{"formula": "Tl2HgO2", "sg": "C2/m", "xc": "r2SCAN+rVV10", "pressure coefficient of the mean refractive index [10⁻³ per GPa]": 91.15, "max. stress optical coefficient (SOC) [per TPa]": 41.73, "highest AO figure of merit for longitudinal acoustic waves [10⁻¹⁵ s³/kg]": 538.8, "highest value of the Brillouin figure n⁷p²/(ρv) [10⁻⁹ m² s/kg]": 4273}
{"formula": "C2NS2Cl3", "sg": "P-1", "xc": "r2SCAN+D4", "pressure coefficient of the mean refractive index [10⁻³ per GPa]": 103.13, "highest AO figure of merit for longitudinal acoustic waves [10⁻¹⁵ s³/kg]": 280.91, "highest value of the Brillouin figure n⁷p²/(ρv) [10⁻⁹ m² s/kg]": 3521.8}